Computed values

Formula	Space group	Functional	Constant-volume specific heat (Cv, 298 K) [kJ/(kg K)]
C2 O4 Tl2	P2_1/c	r2SCAN+rVV10	0.274
YTiSbO6	P-31c	r2SCAN meta-GGA	0.471
Cl2 Co2 O3 Te1	P2_1/m	r2SCAN+U+rVV10	0.459
F2 Mg1	Pbcn	r2SCAN meta-GGA	0.965
Au2 F8 Sn1	P-1	r2SCAN+rVV10	0.346
Ba2 C1 Cl2 N2	C2/m	r2SCAN+rVV10	0.370
Cs1 F6 Fe3 O6 Se2	P-3m1	r2SCAN+U	0.538
Ag2 Cd1 O4	I4_1/amd	r2SCAN meta-GGA	0.357
Al2 Cu1 O4	I4_1/amd	r2SCAN meta-GGA	0.664
BiNi2ScO6	R3	r2SCAN+U	0.418
CsClO3	R3m	r2SCAN meta-GGA	0.434
La2 O5 Si1	C2/c	r2SCAN meta-GGA	0.389